First-principles data

At the hybrid DFT (HSE06) level, ZnN6 (C2) (at 4 GPa) shows a theoretical band-gap energy of 4.1 eV. According to HSE06+D3(BJ), HfTaSTe₃ (P3m1) has a theoretical band-gap energy of 0.0 eV.